At the LDA level, Rh4Cu2Ag3 (space group Immm) shows an electronic density of states near the Fermi level (within about 0.4 eV) of 1.153 states/eV per atom.
According to r2SCAN, Cu3ScAl2SiSe8 (space group P-4) has a calculated E_gap of 1.90 eV.